InAl2Ga2PAs4 in Cm
functional: r2SCAN+D3(BJ)+SOC
remark: doubtful: it includes the strain energy of another functional's geometry
formation energy: -0.50 eV/atom

In2GaAs3 in P3m1, no. 156, keeping the In2GaP3 lattice
functional: SCAN
calculated bandgap energy: 0.32 eV